Simulation summary

| crystal | theory | remark | result |
|---|---|---|---|
| substitutional boron impurity at the amorphous-Ti0.50Si0.50-on-Si contact (sample 14, atomic plane 1, Si site 3, first shell of 4 Ti and 2 Si) | r2SCAN (our DFT code, unrelaxed, k points: 2) | - | segregation energy relative to the bulk -0.17 eV; change in electron Schottky barrier height 0.05 eV |
| As for Si in plane 1 (site 2, with 2 Ge and 2 Si as neighbours) at a contact of amorphous Ti0.50(Si,Ge)0.50 on Si0.5Ge0.5, sample 11 | HSE06 + spin-orbit coupling | - | segregation energy relative to the bulk -0.79 eV; change in electron Schottky barrier height -0.570 eV |
| a Σ3(111) grain boundary in Ir with P for its roomy atom, in a 3-fold cell | PET-MAD (a learned potential) | - | average segregation energy per defect 0.0900 eV; E_GB 0.15 J/m2; GB expansion e_GB 0.680 Å |
| O/Tc(1 ML)/Ir(111) | HSE06 (VASP, free layers: 2, layers: 4) | - | energy of adsorption of additional oxygen from 1/2 up to 1 monolayer coverage -2.98 eV |
| B-doped a-Ti0.33(Si,Ge)0.67/Si0.5Ge0.5 interface (sample 4, dopant on Si site 7 of the film, next to 4 Ti, 2 Ge and 2 Si) | HSE06 + spin-orbit coupling | - | segregation energy relative to the bulk -0.68 eV; change in electron Schottky barrier height 0.000 eV |
| boron moving along the Si(0)–Si(II)–O route at the model A (001) Si–SiO2 interface (entry 40, 2.36 Å Si–Si bond, 144° Si–O–Si angle, total charge +1) | HSE06 (CP2K, on relaxed structures, mesh: 1) | - | ΔE_f referenced to the atom in the Si crystal and the host at the same charge q 1.16 eV |
| substitutional In on Ge site 4, coordinated by 1 Ti, 1 Ge and 3 Si, in atomic layer 3 of the Si0.5Ge0.5/amorphous Ti0.33(Si,Ge)0.67 interface (sample 4) | r2SCAN (VASP, relaxed, cutoff ev: 450, datasets: semicore, force limit: 0.015, spin orbit: False) | - | segregation energy relative to the bulk -0.63 eV; change in electron Schottky barrier height 0.447 eV; ΔV (doped − undoped) 5.20 Å³ |
| Al_Si at the a-Ti0.33Si0.67/Si contact (plane 4, site 4, 4 Si neighbours, sample 2) | HSE06 + spin-orbit coupling | - | segregation energy relative to the bulk -0.6 eV; change in electron Schottky barrier height 0.820 eV |
| O hopping along O-Si⁴⁺-O in amorphous SiO2, model E (around 32: Si-O-Si 120° and 133°) | HSE06 hybrid DFT | - | ΔE_f referenced to the same atom in the Si crystal 4.30 eV; reaction energy of the hop 0.490 eV; migration barrier E_m 2.00 eV |
| oxygen on Al(111) at +3% strain | r2SCAN (VASP, four layers) | - | adsorption energy of oxygen at a coverage of 1/4 ML -4.68 eV; Δφ(θ = 1/4 ML) -0.10 eV |
| O on Sc/Y/Sc(0001) (ε = +2%) | the mean of r2SCAN and BEEF-vdW | a layer is far from its own lattice | adsorption energy of oxygen at a coverage of 1/4 ML -6.59 eV; O adsorption energy (θ = 1/4 → 1/2 ML) -6.65 eV; energy cost of switching the first and second atomic layers with O on the surface 0.22 eV/atom |
| Σ3(111) grain boundary in copper with carbon segregated to interstitial site 3, in a 2-fold cell | r2SCAN meta-GGA | - | average segregation energy per defect 0.16 eV; E_GB 0.27 J/m2; GB expansion e_GB 0.541 Å; area-specific resistance (ASR) 0.616 fΩ m² |
| CF2 leaving F3Si-CF3 | MP2 (PySCF, basis: jun-cc-pV(Q+d)Z) | - | E_a 1.206 eV |
| Σ3(111) grain boundary in Co with substitutional N at the tight site (4-fold supercell) | r2SCAN (our DFT code, grain ang: 14, mesh ang: 32, relaxed ang: 9) | - | average segregation energy per defect 0.9 eV; E_GB 0.83 J/m2 |
| Sn_Si impurity at film site 22 in wide sample 4 of the Si/a-Ti0.50Si0.50 interface (local coordination 8 Ti + 2 Si) | HSE06 + spin-orbit coupling | - | segregation energy relative to the bulk 0.58 eV; change in electron Schottky barrier height -0.009 eV |
| S_Si at the a-Ni0.50Si0.50/Si contact (plane 2, site 2, 4 Si neighbours, sample 4) | r2SCAN (VASP, unrelaxed) | - | segregation energy relative to the bulk -1.21 eV; change in electron Schottky barrier height -0.820 eV |
| Al dopant occupying Si site 1 in layer 3 of an amorphous Ti0.50(Si,Ge)0.50 contact to Si0.5Ge0.5 (3 Ge and 1 Si nearest neighbors, sample 4) | r2SCAN meta-GGA | - | ΔV (doped − undoped) -0.477 Å³; energy remaining after the dopant is removed 0.00093 eV; abs(ΔV) remaining after removal of the dopant 0.65 Å³ |
| silicon diffusion from Si³⁺ to Si⁴⁺ via substitutional Ge on the O site in model A of the Si(001)/SiO2 interface (across-type hop 1, ∠Si–O–Si = 118°) | PET-MAD (a learned potential) | - | reaction energy of the hop -0.620 eV |
| Si diffusion step along the Si(I)-O-Si(IV) linkage at the Si(110)-SiO2 boundary strained by +1.7% (structure A, across 28, 150° Si-O-Si angle) | r2SCAN (VASP, relaxed, arrangements: 3) | - | reaction energy of the hop 1.11 eV |
| formation of H3Si–Sb(NH2)–SiH3 from Sb(NH2) and H3Si–SiH3 by insertion | ωB97M-V (PySCF) | - | activation barrier for insertion 0.06 kJ mol⁻¹ |
| O2 on a Pt(111)-supported Rh monolayer with no preadsorbed species | BEEF-vdW (VASP) | - | dissociation barrier of O2 0.00 eV; dissociative chemisorption energy ΔE_diss of O2 -4.34 eV; work function Φ before O2 reaches the surface 5.36 eV |
| Cu Σ13(320) CSL boundary | PET-MAD (a learned potential) | - | E_GB 0.831 J/m2; GB expansion e_GB 0.247 Å |
| C for Ge in the film (site 1, with 5 Ti and 1 Ge as neighbours) at a contact of amorphous Ti0.50(Si,Ge)0.50 on Si0.5Ge0.5, sample 13 | r2SCAN (our DFT code, on VASP's structure) | - | segregation energy relative to the bulk -0.76 eV; change in electron Schottky barrier height 0.178 eV |
| Σ = 11 (332) boundary in molybdenum | LDA (CP2K, unrelaxed, basis: double-ζ polarised, mesh ang: 28, reach ang: 12, transmission mesh ang: 130) | - | area-specific resistance (ASR) 0.889 fΩ m² |